Compound; Symmetry; System; Method; Result
tungsten disilicide; P6_222, No. 180; -; Boltzmann transport with scattering in proportion to the density of states (r2SCAN's bands fitted to HSE06's, with spin-orbit coupling); "undoped Seebeck coefficient at 600 K (scattering rate proportional to the DOS) -185 μV/K; n-type Seebeck coefficient S (n = 10²⁰ cm⁻³, T = 600 K, scattering rate ∝ DOS) -102 μV/K; Seebeck coefficient at 600 K and a hole concentration of 10²⁰ cm⁻³ (scattering rate proportional to the DOS) 154 μV/K"
ScInSe2; R-3m, No. 166; temperature: 600, bands: hse06; Boltzmann transport with scattering in proportion to the density of states (r2SCAN's bands fitted to HSE06's, with spin-orbit coupling); undoped Seebeck coefficient at 600 K (scattering rate proportional to the DOS) 438 μV/K